DFT results

compound; system; method; remark; C–O stretching force constant for the nearest O among the neighbors of C and of its initial site [eV/Å²]; C–O stretching force constant for the 2nd nearest O atom among the neighbors of C and of its initial site [eV/Å²]; longitudinal spring constant between carbon and its 3rd nearest oxygen atom among the neighbors of its relaxed and initial positions [eV/Å²]; k_stretch(C–O) for the 4th–5th closest O to C among those adjacent to it or to its initial site [eV/Å²]; k_stretch(C–O) for the 6th closest O to C among those adjacent to it or to its initial site [eV/Å²]
cubic diindium trioxide; C_In center, In position with site symmetry C2, charge state q = +1, C off-centre in the optimised geometry, similar to an interstitial with a neighbouring vacancy; DFT (PBEsol); rough, as an atom is too loosely held to be harmonic; 36.8; 26.8; 24.6; -0.6; -0.4